First-principles data

r²SCAN+rVV10 gives Au2SnTe3 in Imm2 (remark: metallic, and in good metals electrons carry most of the heat) a bulk over shear modulus of 3.92, a longitudinal sound speed of 3.07 km/s, a transverse sound speed of 1.34 km/s, a mean sound speed of 1.51 km/s, a Debye temperature of 142 K and a minimum lattice thermal conductivity of 0.32 W/(m K).

r²SCAN+rVV10 predicts that BaCu2HfSe4 in I222 has an electron mass (along a) of 0.47 m_e, an electron mass (along c) of 0.57 m_e and an electron mass (along b) of 0.81 m_e.